{"formula": "spinel Ni2GeO4", "case": "gap: own, wavelength: 413, thickness: 200", "xc": "r2SCAN+U with independent particles and r2SCAN+U's gap, at long wavelengths", "long-wave refractive index by independent particles": 2.07, "long-wave birefringence by independent particles": 0.007}
{"formula": "Sc2PtSn", "sg": "Fm-3m", "xc": "r²SCAN", "shear modulus [GPa]": 21, "Young's modulus [GPa]": 60}
{"formula": "Ge3As2P", "sg": "C2/m", "xc": "HSE", "calculated band gap [eV]": 1.0}
{"formula": "inverse spinel NiFe2O4", "sg": "Imma", "case": "temperature: 300, mass of: Ni, mass: 184.0", "xc": "Boltzmann equation in r2SCAN+U, with Ni's mass set to 184", "mean width of the phonons, as a share of their frequency, at 300 K by the Boltzmann equation in r2SCAN+U, with one element's mass changed [%]": 1.36, "share of the lattice thermal conductivity that is tunnelling between modes at 300 K by the Boltzmann equation in r2SCAN+U, with one element's mass changed [%]": 1.67, "share of the heat-carrying phonons' scattering that is by four-phonon collisions at 300 K by the Boltzmann equation in r2SCAN+U, with one element's mass changed [%]": 4.3, "free path beyond which half of the heat is carried at 300 K by the Boltzmann equation in r2SCAN+U, with one element's mass changed [nm]": 246.3}
{"formula": "Gd3AlO", "sg": "Pm-3m", "xc": "Boltzmann equation in the hybrid HSE06", "remark": "without scattering by electrons or spins, k-mesh untested; metallic, and in good metals electrons carry most of the heat; the lattice part leaves out scattering by electrons, so may be too high", "ratio of the best direction's lattice thermal conductivity to the worst's at 300 K by the Boltzmann equation in HSE06": 1.00, "lattice thermal conductivity in its worst direction at 300 K by the Boltzmann equation in HSE06 [W/(m K)]": 7.32, "mean lattice thermal conductivity in HSE06 at 300 K [W/(m K)]": 7.32}
{"formula": "NiIn2GeO6", "sg": "P21/c", "xc": "r2SCAN+U", "largest atomic moment [μB]": 1.70, "magnetisation [T]": 0.00, "lead of parallel spins over the best other order [meV per magnetic atom]": -2}
{"formula": "CdGe2O5", "sg": "P-1", "xc": "HSE", "calculated band gap [eV]": 3.7}
{"formula": "V2WCr", "sg": "Immm", "xc": "r²SCAN", "density [g/cm³]": 10.49, "energy above competing phases [meV/atom]": 54, "cohesive energy [eV/atom]": 5.19, "states at Fermi level [per eV per atom]": 0.97}
{"formula": "Ta2Fe3Ge", "sg": "R-3m", "case": "(10-14) surface plane", "xc": "r²SCAN", "surface energy [J/m2]": 2.7}
{"formula": "Mn(SeO3)2", "sg": "P21/c", "case": "start: r²SCAN", "xc": "DFT (r2SCAN)", "band gap of the r2SCAN run from which G0W0 starts [eV]": 2.10}
{"formula": "Mg3Pd4Au", "sg": "Pmmm", "xc": "r2SCAN, with independent particles", "film's extinction coefficient k at 365 nm": 2.33, "film's refractive index n at 365 nm": 1.52}
{"formula": "Mg2TeS", "sg": "R3m", "xc": "r2SCAN+rVV10", "lattice thermal conductivity in its best direction at 300 K by the Boltzmann equation in r2SCAN [W/(m K)]": 12.80}
{"formula": "FeAs4", "sg": "C2/m", "xc": "r²SCAN", "shear modulus [GPa]": 84, "Young's modulus [GPa]": 200}
{"formula": "Sc6IrO12", "sg": "R-3", "case": "temperature: 300", "xc": "HSE", "remark": "without scattering by spins", "lattice thermal conductivity in its best direction at 300 K by the Boltzmann equation in HSE06 [W/(m K)]": 7.47, "mean lattice thermal conductivity with one isotope of each element at 300 K by the Boltzmann equation in HSE06 [W/(m K)]": 6.48, "lattice thermal conductivity along a at 300 K by the Boltzmann equation in HSE06 [W/(m K)]": 5.98, "lattice thermal conductivity along b at 300 K by the Boltzmann equation in HSE06 [W/(m K)]": 5.98, "lattice thermal conductivity along c at 300 K by the Boltzmann equation in HSE06 [W/(m K)]": 7.47}
{"formula": "Zr3SiO8", "sg": "I-42m", "xc": "a calculation of effective masses (r2SCAN on HSE06's structure, without spin-orbit coupling)", "density-of-states mass of the electrons [mₑ]": 3.26, "density-of-states mass of the holes [mₑ]": 4.78, "mean hole mass [mₑ]": 2.74, "electrons' least distance to the next band, among the states near their edge [eV]": 0.00, "electron mass in the lightest direction [mₑ]": 1.44, "electron mass in the heaviest direction [mₑ]": 5.17}
{"formula": "orthorhombic perovskite BaCeO3", "sg": "Pnma", "xc": "TASK", "calculated excess of the least direct gap over the band gap in TASK [eV]": 0.00}
{"formula": "LaSc3Te6", "sg": "C2", "xc": "HSE", "volume [Å³/atom]": 33}
{"formula": "YTa2N4", "sg": "Cmcm", "xc": "GGA-PBEsol", "phonon-limited resistivity at 300 K [μΩ cm]": 123}
{"formula": "Ba3Ca2Si2N6", "sg": "C2/c", "xc": "HSE", "calculated least direct gap [eV]": 2.77}
{"formula": "Mg5Se4S", "sg": "Immm", "xc": "HSE", "formation energy [eV/atom]": -1.4}
{"formula": "YCu2Si2", "sg": "I4/mmm", "xc": "r2SCAN+rVV10, from the optical spectrum", "plasma energy of the free electrons [eV]": 5.04}
{"formula": "Ba3Al10TiO20", "sg": "C2/m", "xc": "r2SCAN, Reuss's bound at 300 K", "Reuss bulk modulus at 300 K by r2SCAN [GPa]": 128.3}
{"formula": "Sr2FeUO6", "sg": "P21/c", "xc": "r2SCAN+U", "largest atomic moment [μB]": 4.02, "magnetisation [T]": 0.51, "lead of parallel spins over the best other order [meV per magnetic atom]": 16}
{"formula": "Mg2InSbO6", "sg": "R3", "xc": "HSE", "volume [Å³/atom]": 11}